Calculated properties

ωB97M-V/SMD//B3LYP-D4 gives Si–Ge bond cleavage in SiH(OH)2-GeH3 (a cluster model of SiGe) by F⁻ in aqueous solution (3 extra explicit H2O, [etchant] = 1 M, associative pathway) (remark: this method missed its lab check; ωB97M-V's barriers for Ge and SiGe are far above those from measured etch rates) a Gibbs energy barrier at 25 °C (largest rise from the reactants or any minimum reached first) of 39.2 kJ/mol, a log10 of the Eyring rate per bond in s⁻¹ (25 °C, 1 mol/L of etchant) of 5.9 and a log10 of the second-order Eyring rate constant per bond in L mol⁻¹ s⁻¹ (25 °C, dilute limit) of 5.9. r²SCAN predicts that Ge (Fd-3m) with N on 0.463% of the Ge sites (2.0×10²⁰ cm⁻³) (periodic array of neutral dopants, at the undoped r2SCAN lattice) (remark: not checked against measurements) has a calculated change in the band gap from the dopants' lattice strain alone of 0.015 eV. scalar-relativistic LDA gives a free pair of neutral carbon and gold atoms (lowest-energy state found, zero impact parameter, as a function of c.m. collision energy) (remark: not checked against measurements) a distance of closest approach (at 1000 eV) of 0.4518 Å and a distance of closest approach (at 3000 eV) of 0.3005 Å. scalar-relativistic r2SCAN predicts that a free pair of neutral barium and lutetium atoms (lowest electronic state found, interaction energy divided by the bare nuclear Coulomb repulsion) (remark: not checked against measurements) has a screening function (0.9 Å apart) of 0.00733, a screening function (1 Å apart) of 0.00522, a screening function (1.1 Å apart) of 0.00376, a screening function (1.2 Å apart) of 0.00273, a screening function (1.3 Å apart) of 0.00200 and a screening function (1.4 Å apart) of 0.00146.